CaCu4In [F-43m, No. 216]
functional: HSE06
remark: without LO-TO splitting
top optical phonon: 234 cm-1